Simulation summary

| crystal | space group | system | functional | remark | result |
|---|---|---|---|---|---|
| Cl adatom on Si-terminated CoSi₂(111) | - | - | RPBE//rev-vdW-DF2 | the same calculation in rev-vdW-DF2 missed its lab check | energy of adsorption (negative = exothermic) -2.75 eV; formation energy with HCl(g) and H₂(g) as reference states -0.55 eV |
| Cu | Fm-3m | cleavage through a sheet of interstitial O in the (111) plane, 4.52 O per nm² or 1 per 4 primitive cells of the plane, neutral cell, cut between atomic planes 2.06 Å apart | RPBE on rescaled r2SCAN geometries | not checked against measurements | change in work of separation per O solute atom vs. the undoped crystal, without surface relaxation -1.32 eV; ideal cleavage strength (rigid separation, estimated at the opening where the r2SCAN stress peaks) 11.5 GPa; relative change in peak traction compared with the pure crystal, estimated at the r2SCAN peak opening -33.9 % |